DFT results

When an unsupported (011) nanosheet comprising 8 cationic layers of orthorhombic Pca21-Hf0.5Zr0.5O2 (polar c axis, alternating Hf and Zr planes, under -1.5% biaxial strain, clean surfaces) is calculated with LDA on r2SCAN+rVV10 geometries (remark: not checked against measurements), the energy of the equally strained parent crystal relative to the unstrained bulk monoclinic (P21/c) phase is 40.3 meV per cation.